First-principles data

r2SCAN gives CaGaZn3 (I4mm, no. 107) an elastic constant C11 of 111 GPa, an elastic constant C12 of 24.4 GPa, an elastic constant C13 of 53.3 GPa, an elastic constant C33 of 100 GPa, an elastic constant C44 of 31.6 GPa and an elastic constant C66 of 26.1 GPa.